The point defect Sn_{Bi} in Bi6Ti3TeO18 in P1 (on the 1a site, fractional coordinates 0, 0, 0) was studied in hybrid DFT (HSE06), where its (+1/-1) thermodynamic transition level above the valence band edge equals 2.10 eV and its (+1/-1) thermodynamic transition level below the conduction band edge equals 1.64 eV.
The point defect S_{N} in c-BN was studied in DFT (r2SCAN) (remark: at or just beyond a band edge in HSE06), where its (+1/-1) thermodynamic transition level above the valence band edge equals 5.27 eV.
Be on B's site in Cu2AlBSe4 in I-4 was studied in r2SCAN with HSE06 band edges, where its acceptor ionization energy (0/-1) equals 0.10 eV and its (0/-1) thermodynamic transition level below the conduction band edge equals 2.54 eV.
The point defect Te_{Zn} in ordered Cd0.75Zn0.25Te in P-43m was studied in DD-RSH-CAM, where its (+2/+1) thermodynamic transition level above the valence band edge equals 0.36 eV, its (+2/+1) thermodynamic transition level below the conduction band edge equals 1.76 eV, its (+1/0) thermodynamic transition level above the valence band edge equals 0.59 eV, its donor ionization energy (+1/0) equals 1.53 eV, its acceptor ionization energy (0/-1) equals 1.60 eV and its (0/-1) thermodynamic transition level below the conduction band edge equals 0.52 eV.